First-principles data

According to r²SCAN + a Boltzmann size-effect model, ZrSi$_{2}$ (zirconium disilicide) in Cmcm ((110) top surface, current along [001], single crystal with fully diffuse surfaces) (remark: not checked against measurements; its bulk resistivity comes from a calculation that missed its lab check) has a thin-film resistivity at 295 K (5 nm thick) of 31.5 μΩ cm, a thin-film resistivity at 295 K (10 nm thick) of 22.4 μΩ cm and a thin-film resistivity at 295 K (20 nm thick) of 17.3 μΩ cm.
According to r²SCAN + a Boltzmann size-effect model, C49 TiSi2 in Cmcm ((100) top surface, current along [001], single crystal with fully diffuse surfaces) (remark: not checked against measurements; its bulk resistivity comes from a calculation that missed its lab check) has a thin-film resistivity at 295 K (5 nm thick) of 28.5 μΩ cm, a thin-film resistivity at 295 K (10 nm thick) of 21.3 μΩ cm and a thin-film resistivity at 295 K (20 nm thick) of 17.2 μΩ cm.
According to PBEsol + a Boltzmann size-effect model, CsCl-type osmium monosilicide (averaged over orientations, single crystal with fully diffuse surfaces) (remark: not checked against measurements; its bulk resistivity comes from a calculation that missed its lab check) has a thin-film resistivity at 295 K (5 nm thick) of 18.3 μΩ cm, a thin-film resistivity at 295 K (10 nm thick) of 12.0 μΩ cm, a thin-film resistivity at 295 K (20 nm thick) of 8.42 μΩ cm and a thin-film resistivity at 295 K (50 nm thick) of 5.94 μΩ cm.
According to r²SCAN + a Boltzmann size-effect model, NiCuSb$_{2}$ in P-3m1 ((10-10) top surface, current in that plane and perpendicular to [-12-10], single crystal with fully diffuse surfaces) (remark: not checked against measurements; its bulk resistivity comes from a calculation that missed its lab check) has a thin-film resistivity at 295 K (5 nm thick) of 29.6 μΩ cm, a thin-film resistivity at 295 K (10 nm thick) of 22.1 μΩ cm and a thin-film resistivity at 295 K (20 nm thick) of 17.8 μΩ cm.
According to RPBE + a Boltzmann size-effect model, θ-copper dialuminide in I4/mcm (averaged over orientations, single crystal with fully diffuse surfaces) (remark: not checked against measurements; its bulk resistivity comes from a calculation that missed its lab check) has a thin-film resistivity at 295 K (5 nm thick) of 12.7 μΩ cm, a thin-film resistivity at 295 K (10 nm thick) of 9.29 μΩ cm, a thin-film resistivity at 295 K (20 nm thick) of 7.42 μΩ cm and a thin-film resistivity at 295 K (50 nm thick) of 6.26 μΩ cm.
According to r²SCAN + a Boltzmann size-effect model, CaCu$_{4}$In in F-43m ((110) top surface, current in that plane and perpendicular to [1-10], single crystal with fully diffuse surfaces) (remark: not checked against measurements; its bulk resistivity comes from a calculation that missed its lab check) has a thin-film resistivity at 295 K (5 nm thick) of 27.6 μΩ cm, a thin-film resistivity at 295 K (10 nm thick) of 20.8 μΩ cm and a thin-film resistivity at 295 K (20 nm thick) of 17.3 μΩ cm.
According to r²SCAN + a Boltzmann size-effect model, YRh$_{2}$Si$_{2}$ in I4/mmm ((101) top surface, current along [010], single crystal with fully diffuse surfaces) (remark: not checked against measurements; its bulk resistivity comes from a calculation that missed its lab check) has a thin-film resistivity at 295 K (5 nm thick) of 46.1 μΩ cm, a thin-film resistivity at 295 K (10 nm thick) of 36.2 μΩ cm and a thin-film resistivity at 295 K (20 nm thick) of 30.7 μΩ cm.
At the r²SCAN + a Boltzmann size-effect model level, YIr2Si2 in I4/mmm ((100) top surface, current in that plane and perpendicular to [010], single crystal with fully diffuse surfaces) (remark: not checked against measurements; its bulk resistivity comes from a calculation that missed its lab check) shows a thin-film resistivity at 295 K (5 nm thick) of 20.2 μΩ cm, a thin-film resistivity at 295 K (10 nm thick) of 15.7 μΩ cm and a thin-film resistivity at 295 K (20 nm thick) of 13.4 μΩ cm.